4H-ZnS [P63mc] | HSE06 hybrid DFT | computed band gap 3.41 eV [measured: band gap 3.85 eV (4H)]
LaCoSb [I4_1md], on the lattice of LaCoAs | HISS | computed band gap 0.00 eV